Simulation summary

Q: What does transition-state theory on PBEsol with r²SCAN+rVV10's prefactor give for an isolated Cu adatom on Cu(100) with 0.25 ML of Pb substituted into the surface layer (remark: not checked against measurements; the adatom is metastable, as it's lower once it enters or rearranges the surface; the added element's arrangement is assumed; the prefactor is assumed, and may be tenfold off)?
A: The Γex per path for adatom exchange with a surface atom at 25 °C is 1.4e+07 s⁻¹, the Γex per path for adatom exchange with a surface atom at 100 °C is 1.7e+08 s⁻¹, the Γex per path for adatom exchange with a surface atom at 250 °C is 2.9e+09 s⁻¹ and the Γex per path for adatom exchange with a surface atom at 400 °C is 1.4e+10 s⁻¹.

Q: What does transition-state theory on r²SCAN+rVV10 give for a single Cu adatom on one layer of pseudomorphic Ag on Mo(110) (remark: not checked against measurements; the clean slab's structure differs between functionals; the added element's arrangement is assumed; the prefactor is assumed, and may be tenfold off)?
A: The Γex per path for adatom exchange with a surface atom at 25 °C is 0.0081 s⁻¹, the Γex per path for adatom exchange with a surface atom at 100 °C is 6.5 s⁻¹, the Γex per path for adatom exchange with a surface atom at 250 °C is 13000 s⁻¹ and the Γex per path for adatom exchange with a surface atom at 400 °C is 910000 s⁻¹.

Q: What does transition-state theory on PBEsol with r²SCAN+rVV10's prefactor give for a single Mo adatom on Ta(110) with Sn in a quarter of its top layer (remark: not checked against measurements; the added element's arrangement is assumed; the prefactor is assumed, and may be tenfold off)?
A: The Γex per path for adatom exchange with a surface atom at 25 °C is 0.0023 s⁻¹, the Γex per path for adatom exchange with a surface atom at 100 °C is 3.1 s⁻¹, the Γex per path for adatom exchange with a surface atom at 250 °C is 11000 s⁻¹ and the Γex per path for adatom exchange with a surface atom at 400 °C is 1.1e+06 s⁻¹.

Task: estimate the transition-state theory on PBEsol with r²SCAN+rVV10's prefactor result for a single adatom of Ru on W(110) with one quarter of its top-layer sites taken by Au (remark: not checked against measurements; the adatom is metastable, as it's lower once it enters or rearranges the surface; the added element's arrangement is assumed; the prefactor is assumed, and may be tenfold off).
Answer: Γex per path for adatom exchange with a surface atom at 25 °C 0.0019 s⁻¹, Γex per path for adatom exchange with a surface atom at 100 °C 2.2 s⁻¹, Γex per path for adatom exchange with a surface atom at 250 °C 6500 s⁻¹ and Γex per path for adatom exchange with a surface atom at 400 °C 560000 s⁻¹

Task: estimate the transition-state theory on r²SCAN+rVV10 result for a lone iridium adatom on Ir(100) (remark: this method missed its lab check on barriers; the prefactor is assumed, and may be tenfold off).
Answer: Γex per path for adatom exchange with a surface atom at 25 °C 190 s⁻¹, Γex per path for adatom exchange with a surface atom at 100 °C 20000 s⁻¹, Γex per path for adatom exchange with a surface atom at 250 °C 3.9e+06 s⁻¹ and Γex per path for adatom exchange with a surface atom at 400 °C 7.3e+07 s⁻¹

Task: estimate the transition-state theory on RPBE with PBEsol's prefactor result for a single adatom of Co on Ru(0001) with one quarter of its top-layer sites taken by Si (remark: not checked against measurements; the added element's arrangement is assumed; the prefactor is assumed, and may be tenfold off).
Answer: Γex per path for adatom exchange with a surface atom at 25 °C 81 s⁻¹, Γex per path for adatom exchange with a surface atom at 100 °C 12000 s⁻¹, Γex per path for adatom exchange with a surface atom at 250 °C 3.5e+06 s⁻¹ and Γex per path for adatom exchange with a surface atom at 400 °C 8.2e+07 s⁻¹

Task: estimate the transition-state theory on RPBE with r²SCAN+rVV10's prefactor result for an isolated Al adatom on Al(111) with 0.25 ML of Ge substituted into the surface layer (remark: not checked against measurements; the added element's arrangement is assumed; the prefactor is assumed, and may be tenfold off).
Answer: Γex per path for adatom exchange with a surface atom at 25 °C 5.2e+09 s⁻¹, Γex per path for adatom exchange with a surface atom at 100 °C 2e+10 s⁻¹ and Γex per path for adatom exchange with a surface atom at 250 °C 8.9e+10 s⁻¹